Simulation summary

With transition-state theory on HSE06-D3(BJ)//r2SCAN+rVV10, we obtain for the reaction Y-O-H* + Sn(NMe2)4 → Y-O-Sn(NMe2)3* + HNMe2 (next cycle's ligand exchange; following O-H* + YCp3 → O-Y(C5H5)2* + CpH and then O-Y(C5H5)2* + H2O → O-Y(C5H5)(OH)* + CpH and then O-Y(C5H5)(OH)* + H2O → O-Y(OH)2* + CpH; the grafted Y is bonded to three O and one OH of the surface) on α-cristobalite SiO₂(101) slab with 4.9 single Si–OH groups per square nanometer of surface (1.63 nm² cell) (remark: r2SCAN+rVV10 missed its lab check on barriers; a barrierless path may exist; a surface group had already gained or lost an atom, unlike in the equation; the starting fragment isn't quite the equation's) a log10 surface reaction rate constant (s⁻¹, from the adsorbed state, 100 °C) of 9.3, a log10 surface reaction rate constant (s⁻¹, from the adsorbed state, 200 °C) of 10.1, a log10 surface reaction rate constant (s⁻¹, from the adsorbed state, 300 °C) of 10.6 and a log10 surface reaction rate constant (s⁻¹, from the adsorbed state, 400 °C) of 11.0.
With hybrid DFT (HSE06), we obtain for a Sc–F defect pair (Sc(Ga)–Fᵢ) in wurtzite gallium nitride (net spin 1 μB at charge 0 and 0 μB at charge -1) (remark: one charge is never the lowest (negative U); such values missed their lab check) a ħΩ (charge 0, 0/-1 configuration coordinate) of 21 meV, a ΔE_rel at q = -1, initial geometry q = 0 of 2.03 eV, a Huang–Rhys factor on the q = -1 potential energy surface, starting from the q = 0 structure of 48, a ħΩ (charge -1, 0/-1 configuration coordinate) of 41 meV and a photoluminescence linewidth at 0 K for recombination of a conduction-band electron with the defect in charge state 0 of 0.42 eV.
With G0W0@ωB97X-D3(BJ)//ωB97X-D3(BJ), we obtain for gaseous MnCp(OH) (name: (cyclopentadienyl)(hydroxo)manganese) (remark: not checked against measurements) an ionisation energy of occupied level 1, counted from the highest, degenerate levels grouped of 8.1 eV, an ionisation energy of occupied level 2, counted from the highest, degenerate levels grouped of 8.2 eV, an ionisation energy of occupied level 3, counted from the highest, degenerate levels grouped of 9.1 eV, an ionisation energy of occupied level 4, counted from the highest, degenerate levels grouped of 9.9 eV, an ionisation energy of occupied level 5, counted from the highest, degenerate levels grouped of 10.4 eV and an ionisation energy of occupied level 6, counted from the highest, degenerate levels grouped of 10.9 eV.
Calculations on a parallel bilayer of GaSe-type AlSe on PtSe2 midway between AbC AbbA and AbC BccB stacking (sites lettered from the bottom, anions in capitals, strained to a common lattice) with r2SCAN+rVV10 (remark: not checked against measurements) yield an energy relative to AbC AbbA stacking of 13.22 meV per unit cell, an interlayer gap Δz between the interfacial atomic planes of 3.353 Å and a dipole potential step (upper vacuum relative to lower vacuum) of 173.1 mV.